Computed values

Compound & Case & Method & Remark & Bond length O-H [Å] & Bond length O-C [Å] & Hydrogen-bond length from H to its acceptor (donated to N) [Å] & Hydrogen-bond length from H to its acceptor (donated to O) [Å] & Height above the adsorbate-free surface's top heavy atom [Å] \\
\hline
aminated m-HfO$_{2}$(001) (3.8 μ-NH$_{2}$ nm⁻², 3.8 μ-OH nm⁻²) & O atom (bonded to H and C; donating an H bond to N, donating an H bond to O) of intact adsorbed acetylacetone (enol), coverage 0.95 per nm² & r2SCAN+rVV10 & the surface is metastable, as it has a lower form; at best metastable, as a reacted form is lower & 0.99 & 1.32 & 2.26 & 1.76 & 1.9 \\